Simulation summary

We ran HSE12s on ordered Ag2In0.5Ga0.5 [Cmcm, orthorhombic] (-1.5% biaxial strain in the (100) plane) and found that its mean density of states in a window of roughly ±0.4 eV centred on EF is 0.192 states/eV per atom, its strain-induced change in total energy is 4.373 meV per atom and its mean in-plane stress σ∥ (positive = tensile) is -2.513 GPa.
We ran MS-B86bl on Ni8In [I4/mmm, tetragonal] (spins ferromagnetic) and found that its mean density of states in a window of roughly ±0.4 eV centred on EF is 1.113 states/eV per atom, its degree of spin polarisation around EF is -60.98 % and its maximum local spin moment is 0.600 Bohr magnetons.